Calculated properties

Crystal, Space group, Functional, Result
BiLu3O3, C2/m, r²SCAN, effective mass mn* for electrons 3° away from [101] 2.0 m₀; effective mass of electrons along the crystallographic b axis 2.8 m₀; effective mass mn* for electrons 10° away from [10−1] 16 m₀
K2O8P2RbTb, P-3m1, r²SCAN, me* in the ab plane 0.50 m₀; electron effective mass along c 0.48 m₀
CsLi6NbO6, R-3m, r²SCAN, me* in the ab plane 3.1 m₀; electron effective mass along c 3.7 m₀
CoF6Fe, P-1, r2SCAN+U, effective electron mass at 20° to the b* axis 11 m₀; electron effective mass me* at 20° from a 26 m₀
ordered LiBa0.5Ca0.5P, P-3m1, r²SCAN, me* in the ab plane 0.39 m₀; electron effective mass along c 1.7 m₀
FrGdMo2O8, P2/c, r2SCAN+U, effective mass of electrons along the crystallographic b axis 2.2 m₀; electron effective mass along c 2.4 m₀; electron effective mass perpendicular to the bc plane 36 m₀
CrO6SnY, Cc, r2SCAN+U, effective mass of electrons along the crystallographic b axis 1.1 m₀; effective mass mn* for electrons 25° away from [101] 1.6 m₀; effective mass mn* for electrons 8° away from [10−1] 4.2 m₀
Br8IrZn2, C2/m, r2SCAN+rVV10, effective mass of electrons along the crystallographic b axis 2.5 m₀; CB effective mass me* at 16° from the a* direction 17 m₀
Ce2Cl6K, C2/c, r2SCAN+U, electron effective mass along c 12 m₀
BaMnO7P2, P21/c, r2SCAN+U, effective mass mn* for electrons 5° away from [10−1] 0.58 m₀; CB effective mass me* at 23° from the a* direction 0.64 m₀; effective mass of electrons along the crystallographic b axis 0.67 m₀
C10H10Br2N2O3, P-1, r2SCAN+rVV10, effective mass mn* for electrons 14° away from [01−1] 1.9 m₀; CB effective mass me* at 25° from the a* direction 7.7 m₀
TlSn2Cl5, I4/mcm, r2SCAN+rVV10, me* in the ab plane 0.41 m₀
C13H10N4O4, P-1, r2SCAN+rVV10, effective mass mn* for electrons 12° away from [101] 1.2 m₀; effective mass mn* for electrons 14° away from [1−1−1] 8.2 m₀; effective mass mn* for electrons 16° away from [11−1] 15 m₀
Cr3O24P6Ti, P1, r2SCAN+U, effective mass mn* for electrons 15° away from [1−10] 4.0 m₀; effective mass mn* for electrons 5° away from [11−1] 5.6 m₀; effective mass mn* for electrons 10° away from [111] 6.9 m₀
C6H6AgLiN4, P21/c, r2SCAN+rVV10, electron mass 7° off the c-axis 0.64 m₀; CB effective mass me* at 7° from the a* direction 2.5 m₀; effective mass of electrons along the crystallographic b axis 40 m₀
As2MgO8Zn2, P21/c, r²SCAN, effective mass of electrons along the crystallographic a axis 0.37 m₀; conduction-band effective mass normal to the (001) plane 0.41 m₀; effective mass of electrons along the crystallographic b axis 0.41 m₀